Formula; System; Theory; Remark; Binding energy (positive if bound) relative to interstitial H 6.8 Å into the Si (Fermi level at the VBM of Si0.5Ge0.5) [eV]; Binding energy (positive if bound) relative to interstitial H 6.8 Å into the Si (Fermi level at mid-gap of Si0.5Ge0.5) [eV]; Binding energy (positive if bound) relative to interstitial H 6.8 Å into the Si (Fermi level at the CBM of Si0.5Ge0.5) [eV]
P on Si's site with added H near the interface of pseudomorphic Si0.5Ge0.5 on Si(001); 3.4 Å into the Si from interface 1; r2SCAN meta-GGA; "one site in one model; the passivant doesn't stay bonded at the defect; its depth differs with its charge; not checked against measurements"; 0.43; 0.57; 0.57